Simulation summary

Crystal  Case  Method  Result
gaseous Co(PF3)3  name: tris(trifluorophosphine)cobalt  ωB97X-D3(BJ)  distance from the cobalt centre to a ligand phosphorus atom 2.108 Å; smallest P–Co–P bond angle 115 °; largest angle subtended at Co by two P atoms 127 °
gaseous Co(PF3)2  name: bis(trifluorophosphine)cobalt  ωB97X-D3(BJ)  distance from the cobalt centre to a ligand phosphorus atom 2.086 Å; P–Co–P angle 149 °